DFT results

formula	symmetry	system	theory	result
ordered LaGa0.5Al1.5 (10-12)	#187	-	RPBE	adsorption energy of N by RPBE -1.43 eV
N2NiO6 (0001)	#147	-	r2SCAN+U+rVV10	ionization potential 7.40 eV
pyrochlore Lu2O7Ti2	#227	compare: structure	RPBE	volume in RPBE 11.94 Å³ per atom; formation energy in RPBE -3.079 eV per atom
Be4O7Zn3	#173	-	r²SCAN	electronic permittivity by r2SCAN 3.45
As4NbZr3	#221	-	r²SCAN	bulk modulus 120 GPa
AlOs3Ti2	#164	-	r²SCAN	magnetic moment 0.00 μB/atom
PbSb2O6-type O6Sb2Sr	-	-	HSE06 with spin-orbit coupling where it matters, at 300 K	density-of-states mass of the electrons in HSE06 0.42 mₑ
O5Ti2Tl2	#55	-	r²SCAN	shear modulus 36 GPa; Young's modulus 93 GPa